* In4GaAs2Sb3(100) (space group I-4m2), 6.7 Å thick layer: r2SCAN meta-GGA ionization energy 4.68 eV
* Ti3Cu4Si2 (space group P-62m), (10-10) surface, 20.9 Å film: AM05 work function 3.34 eV